DFT results

HSE06 on r²SCAN geometries run on non-crystalline InGaZnO₄, Ga atom (bonded to 4 O at 1.82 to 1.88 Å) (the higher in coupling of 2 such), melt-quench model no. 1, without defects (remark: such values missed their lab check; a learned potential made the glass) finished: quadrupole interaction constant C_Q of the ⁷¹Ga nucleus = 14.8 MHz